DFT results

[r2SCAN] PtSi3Sr in I4mm, no. 107: electrons per atom (filled shells, Pt 5d) = 9.0, band centre from the Fermi level (filled shells, Pt 5d) = -4.56 eV, electrons per atom (filled shells, Si 3p) = 2.9, band centre from the Fermi level (filled shells, Si 3p) = -3.86 eV
[r2SCAN] LaPd2Y2 in P4/mbm, no. 127: electrons per atom (filled shells, La 5d) = 2.5, band centre from the Fermi level (filled shells, La 5d) = -1.68 eV, electrons per atom (filled shells, La 4f) = 0.1, band centre from the Fermi level (filled shells, La 4f) = -1.84 eV, electrons per atom (filled shells, Y 4d) = 1.8, band centre from the Fermi level (filled shells, Y 4d) = -2.01 eV